First-principles data

HSE06 + spin-orbit coupling run on CaSb2Te4 (R-3m), electrons finished: S (600 K, doping 1e+18 cm⁻³) = -405 μV/K, S (600 K, doping 1e+19 cm⁻³) = -226 μV/K, S (600 K, doping 1e+20 cm⁻³) = -101 μV/K
HSE06 + spin-orbit coupling run on C14H8Ag2N8 (No. 2), p-type transport finished: S (600 K, doping 1e+18 cm⁻³) = 766 μV/K, S (600 K, doping 1e+19 cm⁻³) = 567 μV/K, S (600 K, doping 1e+20 cm⁻³) = 369 μV/K, S (600 K, doping 1e+21 cm⁻³) = 168 μV/K
r2SCAN + spin-orbit coupling run on Pd4Sb4TiZr2 (No. 121), p-type transport (remark: The undoped crystal's own electrons and holes change the coefficient by 10 μV/K or more up to 10¹⁸ per cm³ at 600 K and up to 10¹⁹ at 900 K, and the second set's often at heavier doping and lower temperature too. Those values hang on the gap, and on giving electrons and holes the same relaxation time. HSE06 gives these bands a gap of 0.79 eV) finished: S (600 K, doping 1e+18 cm⁻³) = 551 μV/K, S (600 K, doping 1e+19 cm⁻³) = 435 μV/K, S (600 K, doping 1e+20 cm⁻³) = 245 μV/K, S (600 K, doping 1e+21 cm⁻³) = 108 μV/K
HSE06 + spin-orbit coupling run on LiCa2SiN3 (P21/c), holes finished: S (600 K, doping 1e+18 cm⁻³) = 792 μV/K, S (600 K, doping 1e+19 cm⁻³) = 593 μV/K, S (600 K, doping 1e+20 cm⁻³) = 395 μV/K, S (600 K, doping 1e+21 cm⁻³) = 195 μV/K
r2SCAN + spin-orbit coupling run on Zn2VO3(PO4) (Cm), electrons (remark: The electrons are so heavy that they may hop rather than move in bands, which the calculation assumes) finished: S (600 K, doping 1e+18 cm⁻³) = -805 μV/K, S (600 K, doping 1e+19 cm⁻³) = -607 μV/K, S (600 K, doping 1e+20 cm⁻³) = -409 μV/K, S (600 K, doping 1e+21 cm⁻³) = -213 μV/K
r2SCAN + spin-orbit coupling run on BeCdS2 (No. 115), p-type transport finished: S (600 K, doping 1e+18 cm⁻³) = 649 μV/K, S (600 K, doping 1e+19 cm⁻³) = 451 μV/K, S (600 K, doping 1e+20 cm⁻³) = 259 μV/K, S (600 K, doping 1e+21 cm⁻³) = 104 μV/K
HSE06 + spin-orbit coupling run on Cl4Cs2I2Pd (No. 139), mobile electrons finished: S (600 K, doping 1e+18 cm⁻³) = -592 μV/K, S (600 K, doping 1e+19 cm⁻³) = -396 μV/K, S (600 K, doping 1e+20 cm⁻³) = -212 μV/K, S (600 K, doping 1e+21 cm⁻³) = -57 μV/K
r2SCAN + spin-orbit coupling run on AsCdGeP (No. 9), p-type transport (remark: The undoped crystal's own electrons and holes change the coefficient by 10 μV/K or more up to 10¹⁸ per cm³ at 900 K, and the second set's often at heavier doping and lower temperature too. Those values hang on the gap, and on giving electrons and holes the same relaxation time. r2SCAN usually makes a gap too narrow. HSE06 gives these bands a gap of 1.06 eV) finished: S (600 K, doping 1e+18 cm⁻³) = 516 μV/K, S (600 K, doping 1e+19 cm⁻³) = 329 μV/K, S (600 K, doping 1e+20 cm⁻³) = 183 μV/K, S (600 K, doping 1e+21 cm⁻³) = 86 μV/K
HSE06 + spin-orbit coupling run on BKS2 (No. 167), p-type transport finished: S (600 K, doping 1e+18 cm⁻³) = 637 μV/K, S (600 K, doping 1e+19 cm⁻³) = 439 μV/K, S (600 K, doping 1e+20 cm⁻³) = 246 μV/K, S (600 K, doping 1e+21 cm⁻³) = 83 μV/K
r2SCAN + spin-orbit coupling run on ordered Sr0.75Ca0.25Se (No. 65), mobile electrons finished: S (600 K, doping 1e+18 cm⁻³) = -583 μV/K, S (600 K, doping 1e+19 cm⁻³) = -386 μV/K, S (600 K, doping 1e+20 cm⁻³) = -197 μV/K, S (600 K, doping 1e+21 cm⁻³) = -61 μV/K
r2SCAN + spin-orbit coupling run on monoclinic Ag2Te, p-type transport (remark: The undoped crystal's own electrons and holes change the coefficient by 10 μV/K or more up to 10²⁰ per cm³ at 300 K, up to 10²⁰ at 600 K and up to 10²⁰ at 900 K, and the second set's often at heavier doping and lower temperature too. Those values hang on the overlap, and on giving electrons and holes the same relaxation time. r2SCAN can close a real gap. HSE06 gives these bands a gap of 0.03 eV) finished: S (600 K, doping 1e+18 cm⁻³) = 6 μV/K, S (600 K, doping 1e+19 cm⁻³) = 25 μV/K, S (600 K, doping 1e+20 cm⁻³) = 142 μV/K, S (600 K, doping 1e+21 cm⁻³) = 104 μV/K
r2SCAN + spin-orbit coupling run on F5K2PdRb (No. 127), mobile electrons (remark: The electrons are so heavy that they may hop rather than move in bands, which the calculation assumes) finished: S (600 K, doping 1e+18 cm⁻³) = -813 μV/K, S (600 K, doping 1e+19 cm⁻³) = -615 μV/K, S (600 K, doping 1e+20 cm⁻³) = -416 μV/K, S (600 K, doping 1e+21 cm⁻³) = -211 μV/K
HSE06 + spin-orbit coupling run on Rh2Th (No. 194), mobile electrons finished: S (600 K, doping 1e+18 cm⁻³) = 9 μV/K, S (600 K, doping 1e+19 cm⁻³) = 9 μV/K, S (600 K, doping 1e+20 cm⁻³) = 7 μV/K, S (600 K, doping 1e+21 cm⁻³) = -10 μV/K
r2SCAN + spin-orbit coupling run on CaTe2 (I4/mcm), holes (remark: The undoped crystal's own electrons and holes change the coefficient by 10 μV/K or more up to 10¹⁸ per cm³ at 300 K, up to 10¹⁹ at 600 K and up to 10²⁰ at 900 K, and the second set's often at heavier doping and lower temperature too. Those values, of which some even have their sign reversed, hang on the gap, and on giving electrons and holes the same relaxation time. r2SCAN usually makes a gap too narrow. HSE06 gives these bands a gap of 0.58 eV) finished: S (600 K, doping 1e+18 cm⁻³) = -27 μV/K, S (600 K, doping 1e+19 cm⁻³) = 141 μV/K, S (600 K, doping 1e+20 cm⁻³) = 111 μV/K
r2SCAN + spin-orbit coupling run on LuSBr (Pmmn), holes finished: S (600 K, doping 1e+18 cm⁻³) = 605 μV/K, S (600 K, doping 1e+19 cm⁻³) = 409 μV/K, S (600 K, doping 1e+20 cm⁻³) = 227 μV/K, S (600 K, doping 1e+21 cm⁻³) = 98 μV/K
HSE06 + spin-orbit coupling run on BeCd4Te5 (No. 82), p-type transport finished: S (600 K, doping 1e+18 cm⁻³) = 560 μV/K, S (600 K, doping 1e+19 cm⁻³) = 364 μV/K, S (600 K, doping 1e+20 cm⁻³) = 180 μV/K, S (600 K, doping 1e+21 cm⁻³) = 59 μV/K
r2SCAN + spin-orbit coupling run on BaN4ZnZr2 (No. 63), mobile electrons (remark: The undoped crystal's own electrons and holes change the coefficient by 10 μV/K or more up to 10¹⁸ per cm³ at 900 K, and the second set's often at heavier doping and lower temperature too. Those values hang on the gap, and on giving electrons and holes the same relaxation time. r2SCAN usually makes a gap too narrow. HSE06 gives these bands a gap of 1.49 eV) finished: S (600 K, doping 1e+18 cm⁻³) = -519 μV/K, S (600 K, doping 1e+19 cm⁻³) = -323 μV/K, S (600 K, doping 1e+20 cm⁻³) = -145 μV/K, S (600 K, doping 1e+21 cm⁻³) = -47 μV/K
HSE06 + spin-orbit coupling run on Ba(C2H2O4)(C2O4)·2H2O (C2/c), electrons (remark: The electrons are so heavy that they may hop rather than move in bands, which the calculation assumes) finished: S (600 K, doping 1e+18 cm⁻³) = -790 μV/K, S (600 K, doping 1e+19 cm⁻³) = -591 μV/K, S (600 K, doping 1e+20 cm⁻³) = -392 μV/K, S (600 K, doping 1e+21 cm⁻³) = -186 μV/K
HSE06 + spin-orbit coupling run on AuI7Pb2 (No. 2), mobile electrons finished: S (600 K, doping 1e+18 cm⁻³) = -694 μV/K, S (600 K, doping 1e+19 cm⁻³) = -496 μV/K, S (600 K, doping 1e+20 cm⁻³) = -297 μV/K, S (600 K, doping 1e+21 cm⁻³) = -95 μV/K
HSE06 + spin-orbit coupling run on AgCNO (No. 11), mobile electrons finished: S (600 K, doping 1e+18 cm⁻³) = -697 μV/K, S (600 K, doping 1e+19 cm⁻³) = -499 μV/K, S (600 K, doping 1e+20 cm⁻³) = -306 μV/K, S (600 K, doping 1e+21 cm⁻³) = -139 μV/K
r2SCAN + spin-orbit coupling run on ordered Mg0.5Hg0.25Cd0.25S (No. 121), p-type transport finished: S (600 K, doping 1e+18 cm⁻³) = 710 μV/K, S (600 K, doping 1e+19 cm⁻³) = 512 μV/K, S (600 K, doping 1e+20 cm⁻³) = 318 μV/K, S (600 K, doping 1e+21 cm⁻³) = 151 μV/K
HSE06 + spin-orbit coupling run on AgInTe3Zn (No. 8), mobile electrons finished: S (600 K, doping 1e+18 cm⁻³) = -294 μV/K, S (600 K, doping 1e+19 cm⁻³) = -131 μV/K, S (600 K, doping 1e+20 cm⁻³) = -89 μV/K
r2SCAN + spin-orbit coupling run on F10SrTe2 (No. 15), p-type transport finished: S (600 K, doping 1e+18 cm⁻³) = 795 μV/K, S (600 K, doping 1e+19 cm⁻³) = 597 μV/K, S (600 K, doping 1e+20 cm⁻³) = 399 μV/K, S (600 K, doping 1e+21 cm⁻³) = 204 μV/K
r2SCAN + spin-orbit coupling run on BaIn2O14P4 (No. 15), mobile electrons finished: S (600 K, doping 1e+18 cm⁻³) = -497 μV/K, S (600 K, doping 1e+19 cm⁻³) = -301 μV/K, S (600 K, doping 1e+20 cm⁻³) = -127 μV/K